First-principles data

A15 Cr3Rh [Pm-3n] was studied in DFT (r2SCAN), where its unit-cell edge length a equals 4.587 Å, its theoretical density equals 8.911 g cm⁻³, its mean NN distance equals 2.361 Å and its mean bond length at the Rh site for 12-fold coordination equals 2.564 Å. Measurements on it find a = 4.674 Å (A15, annealed at 1020 C for 450 h). BaSrNi₂Sn₂ [Cm] (superlattice, 1/1 stacking) was studied in DFT (r2SCAN) (remark: doubtful), where its unit-cell edge length a equals 12.48 Å and its mean shortest distance from Ba to any other atom equals 2.975 Å. Mg₂YGe₂ [I4/mmm] was studied in DFT (r2SCAN), where its unit-cell edge length a equals 4.217 Å, its length of lattice vector c equals 11.73 Å, its theoretical density equals 4.500 g cm⁻³, its mean NN distance equals 2.721 Å and its mean bond length at the Ge site for 5-fold coordination equals 2.659 Å. Within DFT (r2SCAN), Y₃Ru₂Zn [P4/mmm] is found to have a unit-cell edge length a of 3.427 Å, a length of lattice vector c of 10.56 Å, a theoretical density of 7.153 g cm⁻³, a mean NN distance of 2.952 Å and a mean bond length at the Zn site for 14-fold coordination of 3.259 Å. Within DFT (r2SCAN), CdTi₂C [R3̄m] is found to have a unit-cell edge length a of 3.092 Å, a length of lattice vector c of 21.62 Å, a theoretical density of 6.127 g cm⁻³, a mean NN distance of 2.347 Å and a mean bond length at the C site for 6-fold coordination of 2.112 Å. V6RhGa [Pm-3] was studied in DFT (r2SCAN), where its unit-cell edge length a equals 4.752 Å, its theoretical density equals 7.403 g cm⁻³, its mean NN distance equals 2.427 Å and its mean bond length at the V site for 14-fold coordination equals 2.761 Å. Within DFT (PBEsol), antifluorite dimagnesium carbide is found to have a unit-cell edge length a of 5.424 Å, a theoretical density of 2.523 g cm⁻³, a mean NN distance of 2.349 Å and a mean bond length at the Mg site for 4-fold coordination of 2.349 Å. Experiment gives it a density of 2.503 g/cm³ (cubic). ordered ScTe₀.₅S₀.₅ [R3m] was studied in DFT (r2SCAN), where its unit-cell edge length a equals 3.814 Å, its length of lattice vector c equals 20.20 Å, its theoretical density equals 4.886 g cm⁻³, its mean NN distance equals 2.679 Å and its mean bond length at the S site for 6-fold coordination equals 2.599 Å. ordered Ni₂Ge₀.₅Si₀.₅ [P4/mmm] was studied in DFT (r2SCAN), where its unit-cell edge length a equals 3.661 Å, its length of lattice vector c equals 5.669 Å, its theoretical density equals 7.330 g cm⁻³, its mean NN distance equals 2.290 Å and its mean bond length at the Ni site for 9-fold coordination equals 2.481 Å. Within DFT (r2SCAN), BaGa₃Si [I4mm] is found to have a unit-cell edge length a of 4.647 Å, a length of lattice vector c of 10.14 Å, a theoretical density of 5.681 g cm⁻³, a mean NN distance of 2.750 Å and a mean bond length at the Si site for 5-fold coordination of 2.614 Å. A free-standing 2D crystal of PbAt₂ (bilayer, 180° twist, At on top of At) was studied in r2SCAN+rVV10, where its unit-cell edge length a equals 4.597 Å, its mean NN distance equals 3.311 Å, its geometric thickness (center to center of the outermost atoms) equals 12.07 Å and its center-to-center interlayer distance equals 8.105 Å. Within DFT (r2SCAN), delafossite copper aluminum oxide [R3̄m] is found to have a unit-cell edge length a of 2.843 Å, a length of lattice vector c of 16.97 Å, a theoretical density of 5.138 g cm⁻³, a mean NN distance of 1.875 Å and a mean bond length at the Cu site for 2-fold coordination of 1.866 Å. Experimentally, it has a = 2.86 Å (delafossite, X-ray diffraction) and a density of 5.06 g/cm³ (delafossite).